Within r2SCAN+rVV10, the etch step (*Ge)3GeH + HBr(g) → (*Ge)2GeHBr + *GeH (HBr breaking the Ge-Ge back bond) on slab of Ge(111) whose top-layer atoms are each capped with one H (in-plane cell area of 1.25 nm²) is found to have a new Ge-Br bond length in the product of 2.35 Å and a new Ge-H bond length in the product of 1.53 Å.